Formula; Symmetry; Method; Electronic DOS in a window of about ±0.2 eV centered on the Fermi energy [states/eV per atom]
θ-Al2Cu; I4/mcm; RPBE; 0.337